{"formula": "(001) MoTa₂O₆ surface", "sg": "P4₂/mnm", "case": "12.8 Å film", "xc": "r2SCAN meta-GGA", "γ_surf [J m⁻²]": 2.5}
{"formula": "(100) NiPt₂Fe surface", "sg": "I-4m2", "case": "5.6 Å film", "xc": "HSE06 hybrid DFT", "remark": "doubtful: it includes the strain energy of another functional's geometry", "γ_surf [J m⁻²]": 2.0}
{"formula": "(100) Au₂EuGe₂ surface", "sg": "I4/mmm", "case": "8.8 Å film", "xc": "HISS", "remark": "doubtful: it includes the strain energy of another functional's geometry", "γ_surf [J m⁻²]": 0.9}
{"formula": "(010) AlV₃ surface", "sg": "Cmmm", "case": "4.2 Å film", "xc": "PET-MAD-S 1.6 (machine-learned potential)", "γ_surf [J m⁻²]": 2.1}
{"formula": "(001) TiGe surface", "sg": "Cmcm", "case": "9.2 Å film", "xc": "GAM", "remark": "doubtful: it includes the strain energy of another functional's geometry", "γ_surf [J m⁻²]": 1.5}
{"formula": "Cd6SSe5", "sg": "P31m", "case": "(10-10) surface, 19.2 Å film", "xc": "Stillinger-Weber (force field)", "γ_surf [J m⁻²]": 0.8}
{"formula": "(010) Cd₃MgS₃Se surface", "sg": "Cm", "case": "10.3 Å film", "xc": "r²SCAN+rVV10", "remark": "doubtful: it includes the strain energy of another functional's geometry", "γ_surf [J m⁻²]": 0.6}
{"formula": "TiNb2CN2", "sg": "I4/mmm", "case": "(110) surface, 6.5 Å film", "xc": "DFT (PBEsol)", "γ_surf [J m⁻²]": 1.7}
{"formula": "(110) Pb₄GeTe₅ surface", "sg": "I4", "case": "21.3 Å film", "xc": "PET-OMat-S (machine-learned potential)", "γ_surf [J m⁻²]": 0.2}
{"formula": "(100) CoLaPO surface", "sg": "P4/nmm", "case": "3.9 Å film", "xc": "vdW-DF-C09", "remark": "doubtful: it includes the strain energy of another functional's geometry", "γ_surf [J m⁻²]": 1.4}
{"formula": "(100) Bi₂SnAu surface", "sg": "Pmmn", "case": "7.8 Å film", "xc": "r²SCAN+SOC", "remark": "doubtful: it includes the strain energy of another functional's geometry", "γ_surf [J m⁻²]": 0.4}
{"formula": "(010) CrSrBaO₄ surface", "sg": "P2₁/m", "case": "11.5 Å film", "xc": "DFT (PBEsol)", "γ_surf [J m⁻²]": 0.5}
{"formula": "(11-20) In₂Mg₂Ca₂Ba surface", "sg": "R-3m", "case": "12.7 Å film", "xc": "AM05", "remark": "doubtful: it includes the strain energy of another functional's geometry", "γ_surf [J m⁻²]": 0.8}
{"formula": "Co4Pt5Cu", "sg": "P4/mmm", "case": "(110) surface, 7.6 Å film", "xc": "r2SCAN meta-GGA", "γ_surf [J m⁻²]": 2.1}
{"formula": "Ca2CdSb2", "sg": "Pnma", "case": "(110) surface, 7.7 Å film", "xc": "HSE03", "remark": "doubtful: it includes the strain energy of another functional's geometry", "γ_surf [J m⁻²]": 0.8}
{"formula": "(11-20) Pd₃Mo surface", "sg": "R-3m", "case": "5.5 Å film", "xc": "HSE06 hybrid DFT", "remark": "doubtful: it includes the strain energy of another functional's geometry", "γ_surf [J m⁻²]": 1.7}